Simulation summary

Crystal & Symmetry & System & Method & Result \\
\hline
rhombohedral Ti4CoBe3 & R-3m, #166 & (01-15) facet & r²SCAN & γ_surf 2.42 J/m² \\
TiMnFe2Ni4Sb4 & P-42m & (221) surface & r²SCAN & γ_surf 1.42 J/m² \\
monoclinic Na2BeSiSe4 & Pc, #7 & - & r²SCAN & mass density 3.53 g/cm3; decomposition energy (negative if stable) 41 meV per atom; cohesive energy 3.55 eV/atom \\
orthorhombic CuAsTe & Pbcn, #60 & - & r²SCAN & E_f -0.06 eV/atom \\